Q: What does r2SCAN give for SrRhPt in No. 74?
A: The resistivity–mean free path product along the worst axis is 16.1 ×10⁻¹⁶ Ω m².

Q: What does r2SCAN give for SrMgF4 in P21/c?
A: The effective mass of holes at 5° to the c-axis is 9.2 m_e, the hole effective mass at 5° from the a* axis is 23 m_e and the effective mass of holes in the b direction is 27 m_e.

Q: What does r2SCAN+rVV10 give for Y2NICl2 in No. 12?
A: The enthalpy of formation is -2.23 eV per atom.

Q: What does r2SCAN+SOC give for Ac2CdZrO6 in P21/c?
A: The hole-band spin splitting is 0.00 meV, the spin-splitting coefficient α_VB is 0.00 eV Å, the conduction band spin-splitting energy is 0.00 meV and the conduction-band spin-splitting coefficient α is 0.00 eV Å.